DFT results

Formula & System & Theory & Remark & Switching barrier [meV per formula unit] \\
\hline
wurtzite AlN with Gd on 33.3% of the cation sites & (0001) film at +3% biaxial strain, one quasi-random Al32Gd16N48 cell, uniform polarization reversal through the layered hexagonal structure & HSE06 on r2SCAN+rVV10 geometries & not checked against measurements & 235.1 \\
polar o-HfO$_{2}$ with 6.25% of the cations replaced by Ti & (111) film biaxially strained by 0%, one Hf$_{30}$Ti$_{2}$O$_{64}$ SQS, P reversal in 32 f.u., lowest path found, path unconstrained & r2SCAN & not checked against measurements & 52.0 \\
wurtzite GaN with Sc on 8.33% of the cation sites & (0001) film at -2% biaxial strain, one quasi-random Ga44Sc4N48 cell, uniform polarization reversal through the layered hexagonal structure & HSE06 on r2SCAN+rVV10 geometries & not checked against measurements & 613.3 \\
orthorhombic Pca2₁ HfO$_{2}$ & (011)-oriented film under +2% epitaxial (biaxial) strain, coherent polarization switching through the tetragonal phase & HSE06 on r2SCAN+rVV10 geometries & not checked against measurements; the tetragonal structure is distorted & 73.9 \\